First-principles data

Ba2F2IBr (No. 11), SL with (m, n) = (2, 2) by GGA-PBEsol (remark: doubtful) → directionally averaged hole effective mass (harmonic mean) 1.258 mₑ
tungsten mononitride (WN) (No. 194) by SevenNet-l3i5 (machine-learned potential) → formation enthalpy -0.26 eV atom⁻¹ [experiment: WN (phase not stated): formation enthalpy = -24 kJ/mol, or -0.124 eV/atom]
TiSeS (No. 156), SL with (m, n) = (3, 3) by PBE+D3(BJ) → average volume per atom 19.2 Å^3/atom
tungsten disulfide (WS2) (No. 194) by PBE+D3(BJ) → unit-cell edge length a 3.154 Å, unit-cell edge length c 12.13 Å, calculated density 7.882 g/cc, mean nearest-neighbour distance 2.407 Å, average distance from S to its 3 nearest neighbors 2.407 Å [experiment: a = 3.154 Å (2H), density = 7.73 g/cm³]
AgCuIn2Se2S2 (No. 81), SL with (m, n) = (2, 2) by PET-OMat-S (machine-learned potential) → average volume per atom 25.2 Å^3/atom
SnPbGeSi (No. 25), SL with (m, n) = (3, 3) by GGA-PBE (remark: doubtful: it includes the strain energy of another functional's geometry) → formation enthalpy 0.24 eV atom⁻¹
ordered AlTe0.5Se0.5, 2D sheet, parallel-stacked bilayer, Se on top of Te by DFT-LDA (remark: doubtful) → E_vac − E_CBM 3.67 eV
ordered Zr0.5Ti0.5SiN2O (No. 1), SL with (m, n) = (1, 1) by GGA-PBEsol → formation enthalpy -1.83 eV atom⁻¹
Pd2GeSi (Pmc21) by PET-OMAD-S (machine-learned potential) → average volume per atom 15.2 Å^3/atom
Fe2MnCoB4 (No. 6), SL with (m, n) = (1, 1) by GGA-PBE → magnetic moment 0.55 μB per atom
HfNbC2 (P-6m2) by MACE-MPA-0 (machine-learned potential) → formation enthalpy -0.56 eV atom⁻¹
NbRu2Al (No. 123) by revPBE (remark: doubtful: the average over energy may be far from the value at the Fermi level itself, and can even change the other way) → DOS near EF (about ±0.4 eV) 0.333 states/eV per atom
niobium disulfide (NbS2), 2D sheet by r2SCAN meta-GGA → vacuum work function 6.17 eV
ordered PbHf0.5Ti0.5N2 (No. 26), SL with (m, n) = (2, 2) by GGA-PBEsol → bulk elastic modulus 82 GPa
ordered Ba0.5Sr0.5TiO3 (No. 25), SL with (m, n) = (2, 2) by GGA-PBE → average distance from Sr to its 12 nearest neighbors 2.809 Å
SnPb (P4/mmm), 3 + 3 superlattice by GGA-PBE → Drude ħω_p (rms average over x, y and z) 8.707 eV, Drude ħω_p (ab-plane component) 8.965 eV, ħω_p,c 8.166 eV, product of resistivity and electron mean free path, averaged over directions 8.369 10⁻¹⁶ Ω m², resistivity–mean free path product in the basal plane 7.862 10⁻¹⁶ Ω m², ρ0 × λ (∥ c) 9.610 10⁻¹⁶ Ω m²
BiSbTe3, 2D sheet by DFT-LDA → computed minimum vertical band gap 1.026 eV
ordered Mg0.5Zn0.5O (No. 115) by GGA-PBEsol (remark: doubtful: it includes the strain energy of another functional's geometry) → formation enthalpy -2.04 eV atom⁻¹
SbAsS2I2 (P21/m), 4 + 4 superlattice by GLLB-SC → electron effective mass m* 0.36 mₑ
LaCeCu2Sn2 (No. 164), SL with (m, n) = (1, 1) by SevenNet-0 (machine-learned potential) → VRH shear modulus G 20.95 GPa, Young's modulus (Voigt–Reuss–Hill average) 56.35 GPa, maximum phonon frequency at Γ (simulation cell) 159.3 cm-1
Mg6SSe5 (No. 8) by PET-MAD-S 1.6 (machine-learned potential) → bulk elastic modulus 49 GPa
Ge2Sb2S5, sheet by PBE0@PBE → computed band-gap energy 1.51 eV
Th2Sn3Bi3 (No. 166), SL with (m, n) = (2, 2) by PET-OMat-S (machine-learned potential) → formation enthalpy -0.37 eV atom⁻¹
ordered ZnS0.5Te0.25Se0.25 (No. 115), SL with (m, n) = (3, 3) by GGA-PBE (remark: doubtful: it includes the strain energy of another functional's geometry) → formation enthalpy -0.69 eV atom⁻¹